gaseous GaMe2F, name: fluorodimethylgallium; binary-encounter-Bethe (BEB) theory on Hartree-Fock orbitals with an ωB97M-V threshold (remark: not checked against measurements); Maxwellian EII rate coefficient at kT_e = 2 eV 1.2e-16 m³/s; Maxwellian EII rate coefficient at kT_e = 3 eV 1.2e-15 m³/s; Maxwellian EII rate coefficient at kT_e = 5 eV 9e-15 m³/s; Maxwellian EII rate coefficient at kT_e = 10 eV 5.4e-14 m³/s